First-principles data

compound	case	theory	remark	bond length O-Hf [Å]	bond length O-Al (to the adsorbate) [Å]
a-HfO₂ (6.7 OH/nm²)	surface O atom (bonded to Hf, and to Al of the adsorbate; 0.1 Å below the adsorbate-free surface's top heavy atom) beside the adsorbed product of the step O-H* + AlMe2(OiPr) → O-AlMe(OiPr)* + CH4, adsorbed at a surface density of 0.84 × 10¹⁴ per cm²	r2SCAN+rVV10	one small patch, and a learned potential made the glass; the product may have lower forms	1.94	1.73